Computed values

* trigonal InSiS3 in P-31m: r2SCAN+D4 lowest optical phonon at the zone centre (negative if imaginary) 58.59 cm⁻¹, mean electronic relative permittivity 6.175, long-wavelength refractive index (mean over directions) 2.485
* monoclinic CdTa2O6 in C2/m: GGA-PBEsol (remark: without LO-TO splitting) highest zone-center phonon 833 cm⁻¹
* B20 RuSi, +1% uniaxial strain along [110]: HSE06 hybrid DFT lowest optical phonon at the zone centre (negative if imaginary) 176.8 cm⁻¹
* orthorhombic Ca2Pd2CoNiP4 in C222: HSE06 hybrid DFT density of states within about 0.4 eV of the Fermi level 0.267 states/eV per atom, spin polarisation near the Fermi level 3.64 %, highest zone-centre vibration of the computed cell 417.7 cm⁻¹, largest spin moment on one atom 2.018 μB, energy of mixing from CaPdNiP2 and CaPdCoP2 in the I-4m2 structure 2.901 meV/atom
* triclinic K2SeSO8 in P1: DFT-LDA (remark: doubtful: it includes the strain energy of another functional's geometry) formation energy -1.51 eV per atom
* rhombohedral Y6MoO12 in R-3, +3% uniaxial strain along [11-20]: PET-MAD-S 1.6 (machine-learned potential) volume 13.6 Å³ per atom
* cubic CsKS in F-43m: DD-RSH-CAM calculated band gap 4.05 eV
* CaIn2O4 in Fd-3m: r2SCAN meta-GGA electron effective mass 0.32 electron masses